polar orthorhombic (Pca21) Hf0.5Zr0.5O2 with uncompensated vacancies on 1.56% of the O sites, stress-free, one quasi-random Hf16Zr16O63 cell, single domain, axis 1 the long one and 3 along the polarization as counted from fluorite
functional: LDA
remark: not checked against measurements
C44: 91 GPa
C55: 98 GPa
C66: 138 GPa

polar orthorhombic (Pca21) Hf0.5Zr0.5O2 with Gd on 12.5% of the cation sites and Nb on 12.5% of the cation sites, stress-free, one quasi-random Hf12Zr12Gd4Nb4O64 cell, single domain, axis 1 the long one and 3 along the polarization as counted from fluorite
functional: r2SCAN
remark: not checked against measurements
C44: 81 GPa
C55: 69 GPa
C66: 110 GPa

vacancy-compensated Lu-doped Pca2₁ Hf<sub>0.5</sub>Zr<sub>0.5</sub>O<sub>2</sub>, Lu on 6.25% of cation sites and vacancies on 1.56% of O sites, biaxially strained (+2%) (001) film, one Hf<sub>15</sub>Zr<sub>15</sub>Lu<sub>2</sub>O<sub>63</sub> special quasi-random supercell, monodomain state, direction 1 the long axis and direction 3 the polar axis, with P measured from fluorite
functional: r2SCAN+rVV10
remark: not checked against measurements
C44: 82 GPa
C55: 67 GPa
C66: 99 GPa

Mg,Ta-codoped polar orthorhombic ZrO<sub>2</sub> (Pca2₁) with 3.12% Mg and 6.25% Ta on the cation sites, 0 GPa, Zr<sub>29</sub>Ta<sub>2</sub>MgO<sub>64</sub> quasirandom supercell, single configuration, single domain, 1-axis on the long axis, 3-axis on the polarization vector as defined from cubic fluorite
functional: r2SCAN
remark: not checked against measurements
C44: 84 GPa
C55: 79 GPa
C66: 117 GPa

vacancy-compensated Sc-doped Pca2₁ HfO<sub>2</sub>, Sc on 6.25% of cation sites and vacancies on 1.56% of O sites, 0 GPa, Hf<sub>30</sub>Sc<sub>2</sub>O<sub>63</sub> quasirandom supercell, single configuration, single domain, 1-axis on the long axis, 3-axis on the polarization vector as defined from cubic fluorite
functional: r2SCAN+rVV10
remark: not checked against measurements
C44: 92 GPa
C55: 91 GPa
C66: 129 GPa

polar orthorhombic (Pca21) Hf0.5Zr0.5O2 with Y on 6.25% of the cation sites and compensating vacancies on 1.56% of the O sites, (111) film at -2% biaxial strain, one quasi-random Hf15Zr15Y2O63 cell, single domain, axis 1 the long one and 3 along the polarization as counted from fluorite
functional: PBEsol
remark: not checked against measurements
C44: 82 GPa
C55: 82 GPa
C66: 118 GPa

polar orthorhombic (Pca21) Hf0.5Zr0.5O2 with Eu on 6.25% of the cation sites and compensating vacancies on 1.56% of the O sites, stress-free, one quasi-random Hf15Zr15Eu2O63 cell, single domain, axis 1 the long one and 3 along the polarization as counted from fluorite
functional: r2SCAN
remark: not checked against measurements
C44: 85 GPa
C55: 76 GPa
C66: 112 GPa

polar orthorhombic (Pca21) HfO2 with Ce on 3.12% of the cation sites, stress-free, one quasi-random Hf31CeO64 cell, single domain, axis 1 the long one and 3 along the polarization as counted from fluorite
functional: LDA
remark: not checked against measurements
C44: 95 GPa
C55: 99 GPa
C66: 140 GPa

orthorhombic Pca2_1 HfO<sub>2</sub> with Y and Gd on 3.12% and 3.12% of the cation sites and compensating V_O on 1.56% of the O sites, 0 GPa, Hf<sub>30</sub>YGdO<sub>63</sub> quasirandom supercell, single configuration, single domain, 1-axis on the long axis, 3-axis on the polarization vector as defined from cubic fluorite
functional: PBEsol
remark: not checked against measurements
C44: 85 GPa
C55: 80 GPa
C66: 118 GPa

polar orthorhombic (Pca21) HfO2 with In on 6.25% of the cation sites and Ta on 6.25% of the cation sites, stress-free, one quasi-random Hf28In2Ta2O64 cell, single domain, axis 1 the long one and 3 along the polarization as counted from fluorite
functional: r2SCAN+rVV10
remark: not checked against measurements
C44: 97 GPa
C55: 95 GPa
C66: 136 GPa

vacancy-compensated Mn-doped Pca2₁ HfO<sub>2</sub>, Mn on 3.12% of cation sites and vacancies on 1.56% of O sites, 0 GPa, Hf<sub>31</sub>MnO<sub>63</sub> quasirandom supercell, single configuration, single domain, 1-axis on the long axis, 3-axis on the polarization vector as defined from cubic fluorite
functional: HSE06
remark: not checked against measurements
C44: 92 GPa
C55: 83 GPa
C66: 124 GPa

vacancy-compensated Sr-doped Pca2₁ ZrO<sub>2</sub>, Sr on 3.12% of cation sites and vacancies on 1.56% of O sites, biaxially strained (+3%) (001) film, one Zr<sub>31</sub>SrO<sub>63</sub> special quasi-random supercell, monodomain state, direction 1 the long axis and direction 3 the polar axis, with P measured from fluorite
functional: PBEsol
remark: not checked against measurements
C44: 68 GPa
C55: 35 GPa
C66: 72 GPa

vacancy-compensated Sr-doped Pca2₁ Hf<sub>0.5</sub>Zr<sub>0.5</sub>O<sub>2</sub>, Sr on 3.12% of cation sites and vacancies on 1.56% of O sites, biaxially strained (+2%) (001) film, one Zr<sub>16</sub>Hf<sub>15</sub>SrO<sub>63</sub> special quasi-random supercell, monodomain state, direction 1 the long axis and direction 3 the polar axis, with P measured from fluorite
functional: LDA
remark: not checked against measurements
C44: 83 GPa
C55: 75 GPa
C66: 105 GPa

Hf<sub>0.5</sub>Zr<sub>0.5</sub>O<sub>2</sub>, polar orthorhombic phase (Pca21), biaxially strained (+3%) (111) film, one Hf<sub>16</sub>Zr<sub>16</sub>O<sub>64</sub> special quasi-random supercell, monodomain state, direction 1 the long axis and direction 3 the polar axis, with P measured from fluorite
functional: r2SCAN+rVV10
remark: not checked against measurements
C44: 80 GPa
C55: 51 GPa
C66: 100 GPa

vacancy-compensated Sr-doped Pca2₁ ZrO<sub>2</sub>, Sr on 6.25% of cation sites and vacancies on 3.12% of O sites, biaxially strained (+2%) (001) film, one Zr<sub>30</sub>Sr<sub>2</sub>O<sub>62</sub> special quasi-random supercell, monodomain state, direction 1 the long axis and direction 3 the polar axis, with P measured from fluorite
functional: LDA
remark: not checked against measurements
C44: 77 GPa
C55: 65 GPa
C66: 87 GPa

vacancy-compensated Mg-doped Pca2₁ Hf<sub>0.5</sub>Zr<sub>0.5</sub>O<sub>2</sub>, Mg on 3.12% of cation sites and vacancies on 1.56% of O sites, biaxially strained (-3%) (001) film, one Zr<sub>16</sub>Hf<sub>15</sub>MgO<sub>63</sub> special quasi-random supercell, monodomain state, direction 1 the long axis and direction 3 the polar axis, with P measured from fluorite
functional: LDA
remark: not checked against measurements
C44: 84 GPa
C55: 99 GPa
C66: 143 GPa

polar orthorhombic (Pca21) ZrO<sub>2</sub> with Sn on 12.5% of the cation sites, 0 GPa, Zr<sub>28</sub>Sn<sub>4</sub>O<sub>64</sub> quasirandom supercell, single configuration, single domain, 1-axis on the long axis, 3-axis on the polarization vector as defined from cubic fluorite
functional: r2SCAN+rVV10
remark: not checked against measurements
C44: 85 GPa
C55: 74 GPa
C66: 118 GPa

Sn-doped polar orthorhombic (Pca2_1) ZrO<sub>2</sub> with Sn on 3.12% of the cation sites and uncompensated vacancies on 3.12% of the O sites, 0 GPa, Zr<sub>31</sub>SnO<sub>62</sub> quasirandom supercell, single configuration, single domain, 1-axis on the long axis, 3-axis on the polarization vector as defined from cubic fluorite
functional: PBEsol
remark: not checked against measurements
C44: 77 GPa
C55: 77 GPa
C66: 106 GPa

orthorhombic Pca2_1 Hf<sub>0.5</sub>Zr<sub>0.5</sub>O<sub>2</sub> with Gd and Ce on 6.25% and 3.12% of the cation sites and compensating V_O on 1.56% of the O sites, 0 GPa, Zr<sub>15</sub>Hf<sub>14</sub>Gd<sub>2</sub>CeO<sub>63</sub> quasirandom supercell, single configuration, single domain, 1-axis on the long axis, 3-axis on the polarization vector as defined from cubic fluorite
functional: HSE06
remark: not checked against measurements
C44: 84 GPa
C55: 72 GPa
C66: 107 GPa

cation–anion codoped Pca2₁ HfO<sub>2</sub> (Al on 12.5% of cation sites, F on 6.25% of anion sites), 0 GPa, Hf<sub>28</sub>Al<sub>4</sub>O<sub>60</sub>F<sub>4</sub> quasirandom supercell, single configuration, single domain, 1-axis on the long axis, 3-axis on the polarization vector as defined from cubic fluorite
functional: PBEsol
remark: not checked against measurements; a more distorted form of the stress-free polar phase is lower
C44: 78 GPa
C55: 62 GPa
C66: 100 GPa

polar orthorhombic (Pca21) HfO2 with Ca on 3.12% of the cation sites and compensating vacancies on 1.56% of the O sites, (111) film at -3% biaxial strain, one quasi-random Hf31CaO63 cell, single domain, axis 1 the long one and 3 along the polarization as counted from fluorite
functional: r2SCAN+rVV10
remark: not checked against measurements
C44: 96 GPa
C55: 99 GPa
C66: 137 GPa

polar orthorhombic (Pca21) HfO2 with Sc on 18.8% of the cation sites and compensating vacancies on 4.69% of the O sites, stress-free, one quasi-random Hf26Sc6O61 cell, single domain, axis 1 the long one and 3 along the polarization as counted from fluorite
functional: r2SCAN+rVV10
remark: not checked against measurements; the polar phase is strongly distorted; a more distorted form of the stress-free polar phase is lower
C44: 70 GPa
C55: 51 GPa
C66: 89 GPa

vacancy-compensated Gd-doped Pca2₁ ZrO<sub>2</sub>, Gd on 6.25% of cation sites and vacancies on 1.56% of O sites, biaxially strained (+1%) (111) film, one Zr<sub>30</sub>Gd<sub>2</sub>O<sub>63</sub> special quasi-random supercell, monodomain state, direction 1 the long axis and direction 3 the polar axis, with P measured from fluorite
functional: r2SCAN
remark: not checked against measurements
C44: 71 GPa
C55: 62 GPa
C66: 97 GPa

vacancy-compensated Er-doped Pca2₁ HfO<sub>2</sub>, Er on 6.25% of cation sites and vacancies on 1.56% of O sites, 0 GPa, Hf<sub>30</sub>Er<sub>2</sub>O<sub>63</sub> quasirandom supercell, single configuration, single domain, 1-axis on the long axis, 3-axis on the polarization vector as defined from cubic fluorite
functional: HSE06
remark: not checked against measurements
C44: 92 GPa
C55: 80 GPa
C66: 120 GPa

vacancy-compensated Cr-doped Pca2₁ Hf<sub>0.5</sub>Zr<sub>0.5</sub>O<sub>2</sub>, Cr on 12.5% of cation sites and vacancies on 3.12% of O sites, 0 GPa, Hf<sub>14</sub>Zr<sub>14</sub>Cr<sub>4</sub>O<sub>62</sub> quasirandom supercell, single configuration, single domain, 1-axis on the long axis, 3-axis on the polarization vector as defined from cubic fluorite
functional: PBEsol
remark: not checked against measurements
C44: 78 GPa
C55: 63 GPa
C66: 107 GPa

orthorhombic Pca2_1 ZrO<sub>2</sub> with Gd and Ge on 6.25% and 3.12% of the cation sites and compensating V_O on 1.56% of the O sites, 0 GPa, Zr<sub>29</sub>Gd<sub>2</sub>GeO<sub>63</sub> quasirandom supercell, single configuration, single domain, 1-axis on the long axis, 3-axis on the polarization vector as defined from cubic fluorite
functional: r2SCAN+rVV10
remark: not checked against measurements
C44: 69 GPa
C55: 63 GPa
C66: 102 GPa

ZrO<sub>2</sub>, polar orthorhombic phase (Pca21), (011) layer strained biaxially by 0%, no domain walls, long axis as 1 and polarization direction as 3, fluorite taken as the nonpolar reference
functional: r2SCAN+rVV10
remark: not checked against measurements
C44: 88 GPa
C55: 90 GPa
C66: 127 GPa

vacancy-compensated Sr-doped Pca2₁ Hf<sub>0.75</sub>Zr<sub>0.25</sub>O<sub>2</sub>, Sr on 6.25% of cation sites and vacancies on 3.12% of O sites, 0 GPa, Hf<sub>23</sub>Zr<sub>7</sub>Sr<sub>2</sub>O<sub>62</sub> quasirandom supercell, single configuration, single domain, 1-axis on the long axis, 3-axis on the polarization vector as defined from cubic fluorite
functional: PBEsol
remark: not checked against measurements
C44: 83 GPa
C55: 75 GPa
C66: 103 GPa

polar orthorhombic (Pca21) Hf0.5Zr0.5O2 with Al on 6.25% of the cation sites and compensating vacancies on 1.56% of the O sites, (111) film at +2% biaxial strain, one quasi-random Hf15Zr15Al2O63 cell, single domain, axis 1 the long one and 3 along the polarization as counted from fluorite
functional: r2SCAN+rVV10
remark: not checked against measurements
C44: 70 GPa
C55: 2 GPa
C66: 88 GPa

polar orthorhombic (Pca21) ZrO2 with Ce on 12.5% of the cation sites, (111) film at -2% biaxial strain, one quasi-random Zr28Ce4O64 cell, single domain, axis 1 the long one and 3 along the polarization as counted from fluorite
functional: r2SCAN+rVV10
remark: not checked against measurements
C44: 81 GPa
C55: 83 GPa
C66: 118 GPa

polar orthorhombic (Pca21) Hf0.5Zr0.5O2 with Sc on 6.25% of the cation sites and compensating vacancies on 1.56% of the O sites, (111) film at -1% biaxial strain, one quasi-random Hf15Zr15Sc2O63 cell, single domain, axis 1 the long one and 3 along the polarization as counted from fluorite
functional: r2SCAN+rVV10
remark: not checked against measurements
C44: 88 GPa
C55: 92 GPa
C66: 127 GPa

vacancy-compensated Y-doped Pca2₁ ZrO<sub>2</sub>, Y on 6.25% of cation sites and vacancies on 1.56% of O sites, biaxially strained (0%) (001) film, one Zr<sub>30</sub>Y<sub>2</sub>O<sub>63</sub> special quasi-random supercell, monodomain state, direction 1 the long axis and direction 3 the polar axis, with P measured from fluorite
functional: r2SCAN+rVV10
remark: not checked against measurements
C44: 82 GPa
C55: 77 GPa
C66: 111 GPa